LiO6OsYb2 [P21/c] | r2SCAN | hole effective mass along b: 2.4 mₑ | hole effective mass mh* at 18° from the (001) normal: 8.5 mₑ | hole effective mass mh* at 18° from [100]: 17 mₑ
Cl5PPu4 [C2/m] | r2SCAN+rVV10 | hole effective mass along b: 0.89 mₑ | hole eff. mass (5° from [10−1]): 14 mₑ
AgBr5FeRb [C2/c] | r2SCAN+U+rVV10 | valence-band hole effective mass at an angle of 3° to c: 1.2 mₑ | hole effective mass along b: 7.0 mₑ | hole effective mass at 3° from the a* axis: 12 mₑ
Se3SiTl2 [P-1] | r2SCAN+rVV10 | hole effective mass at 15° from the b axis: 0.49 mₑ | hole eff. mass (21° from [10−1]): 0.74 mₑ | hole effective mass at 19° from the a* axis: 4.4 mₑ